Simulation summary

r2SCAN+rVV10 predicts that a single Au adatom on Ru(0001), with a full layer of H in fcc hollows has a shortest distance to an H atom at the transition state of the lowest-barrier hop of 1.79 Å, an adatom height at the transition state of the easiest hop, relative to the clean surface's outermost atom of 1.29 Å, a QTAIM (Bader) charge at the saddle point of the lowest-barrier hop of -0.08 e and an adatom spin moment magnitude (Hirshfeld) at the lowest-barrier hopping saddle point of 0.00 μB.
r2SCAN+rVV10 gives a single Al adatom on Si(111), with one H on each top Si atom (remark: the adatom is only metastable, as it can react with the surface; may depend on the cell and k-mesh) a shortest distance to an H atom at the transition state of the lowest-barrier hop of 2.23 Å, an adatom height at the transition state of the easiest hop, relative to the clean surface's outermost atom of 0.51 Å and an adatom spin moment magnitude (Hirshfeld) at the lowest-barrier hopping saddle point of 0.21 μB.